Crystal, Space group, Case, Theory, Remark, Highest-frequency Γ mode without LO–TO splitting [cm^-1]
LiRuF6, "P312, no. 149", "(11-20) biaxial strain, ε = +3%", DFT-r2SCAN, without LO-TO splitting, 648